{"formula": "GeB2Se5", "sg": "C2/c, #15", "xc": "r²SCAN+rVV10", "atomic volume [Å^3/atom]": 25.2}
{"formula": "AgPt4Mn", "sg": "P4/mmm, #123", "xc": "r2SCAN", "atomic volume [Å^3/atom]": 15.4}
{"formula": "ZrTi2Co", "sg": "Cmcm", "xc": "r2SCAN", "Allen-Dynes logarithmic average frequency ωln calculated with the r2SCAN functional [meV]": 15.8, "London magnetic penetration depth of the defect-free crystal from r2SCAN [nm]": 80, "r2SCAN superconducting coherence length in the clean limit [nm]": 15, "Fermi-surface variation of the superconducting energy gap Δ calculated with r2SCAN [%]": 35, "r2SCAN product λ⟨ω²⟩ of EPC constant and mean square phonon frequency [meV²]": 345}
{"formula": "YN", "sg": "P63/mmc, #194", "lab value": "YN (Fm-3m): formation enthalpy = -301 kJ/mol (298 K)", "xc": "r2SCAN", "E_form [eV per atom]": -1.75}
{"formula": "Sc2VON2", "sg": "P-3m1", "xc": "a search for other structures (r²SCAN, from learned potentials' guesses)", "energy above this phase of the most stable alternative polymorph from a structure search [meV/atom]": 157}
{"formula": "Bi4Ag4Sr3Ba", "sg": "C2/m, #12", "case": "(20-1) surface plane", "xc": "r²SCAN+rVV10", "E_surf [J/m2]": 0.68}
{"formula": "PtRh4RuNb2", "sg": "I4/mmm, #139", "xc": "r2SCAN", "shear modulus of elasticity [GPa]": 160, "Young's modulus [GPa]": 404}
{"formula": "HfCa3O5", "sg": "P-1, #2", "case": "spin polarization neglected", "xc": "r2SCAN", "theoretical band-gap energy [eV]": 4.46}
{"formula": "Fe10AlB3", "sg": "Fm-3m", "xc": "r2SCAN", "bulk elastic modulus [GPa]": 185}
{"formula": "Cu2NiWO5", "sg": "P-1", "xc": "r²SCAN+U", "theoretical direct band gap [eV]": 1.24}
{"formula": "Sn3InBaCs3", "sg": "C2/c, #15", "case": "(001) surface plane", "xc": "r2SCAN", "remark": "may be polar", "E_surf [J/m2]": 0.28}
{"formula": "stannite CdAg2GeSe4", "xc": "r²SCAN+rVV10", "atomic volume [Å^3/atom]": 26.0}
{"formula": "GeSe3S", "sg": "Pmmn", "xc": "r²SCAN+rVV10", "E_form [eV per atom]": -0.07}
{"formula": "Cu7O12As2", "sg": "P-1, #2", "xc": "r2SCAN", "crystallographic density Dx [g/cm³]": 5.74, "energy relative to the most stable decomposition products [meV/atom]": 47, "crystal binding energy relative to isolated atoms [eV per atom]": 4.11}
{"formula": "FeNi2SbO6", "sg": "R3, #146", "xc": "PBE0", "largest local moment [μB]": 4.00, "μ_0M_s [T]": 0.56, "energy change from FM to the most stable non-FM ordering [meV per magnetic atom]": -36}
{"formula": "Ni2Se3", "sg": "Pmmn, #59", "xc": "r²SCAN+rVV10", "theoretical band-gap energy [eV]": 0.00}